Computed values

## Sc₃V₂Ni₁₅ (R3̄m)
GGA-PBE results
crystallographic density Dx: 7.67 g/cc
energy above the lowest-energy combination of other phases: 12 meV/atom
cohesive energy: 5.07 eV atom⁻¹
density of states at the Fermi energy: 0.14 per eV per atom

## Y4As2Te3 (P-3m1)
r2SCAN+rVV10 results
crystallographic density Dx: 5.52 g/cc
energy above the lowest-energy combination of other phases: 102 meV/atom
cohesive energy: 5.09 eV atom⁻¹

## arsenious sulfide (C2)
HSE06 results
calculated bandgap: 2.01 eV
measured: As2S3 (amorphous): optical gap = 2.5 eV (absorption energy)

## antifluorite dicalcium germanide
GGA-PBE results
heat of formation: -0.60 eV atom⁻¹

## Ce₂Cr₄Al₃C₃ (C2/m)
r²SCAN results
bulk elastic modulus: 119 GPa

## Fe2VSbO6 (P1)
r2SCAN+U results
crystallographic density Dx: 5.67 g/cc
energy above the lowest-energy combination of other phases: 41 meV/atom

## CsSb2O3Br (Fmm2)
r2SCAN+rVV10 results
volume: 25.8 Å³ per atom

## Cu₂CdI₄ (I4̄2m)
HSE06 results
calculated minimum direct band gap: 2.64 eV

## Mg₆BiSb₃ (P3m1)
r2SCAN+rVV10 results
volume: 26.3 Å³ per atom

## Cs₂NiAs₂ (Cmcm)
r2SCANh results
calculated minimum direct band gap: 1.56 eV
crystallographic density Dx: 4.88 g/cc

## Ti₉Sn₂B₄S₅ (P3m1)
GGA-PBE results
volume: 13.8 Å³ per atom

## TiRhIr (Pnma)
r²SCAN results
volume: 14.4 Å³ per atom